Calculated properties

Task: estimate the HSE06 on r2SCAN geometries result for an In atom (with a share of the trapped electrons; neighbours O at 2.10, 2.17, 2.20 and 2.34 Å; nearest metal In at 2.80 Å; 3.9 Å from the defect) at interstitial H (charge -1; as a hydroxyl; nearest metals Zn at 2.5 Å, In at 2.7 Å, Ga at 2.9 Å, In at 3.0 Å and In at 3.0 Å) in melt-quenched amorphous InGaZnO4 (quench rate 270 K/ps) (remark: such values missed their lab check, which had only other elements; a learned potential made the glass; it may ionize in a larger cell; metals trap two of the electrons, and in HSE06 such forms are almost never as stable as charge +1).
Answer: ¹¹⁵In quadrupole coupling C_Q (eQV_zz/h) 337 MHz and asymmetry ηQ of the quadrupole coupling tensor 0.82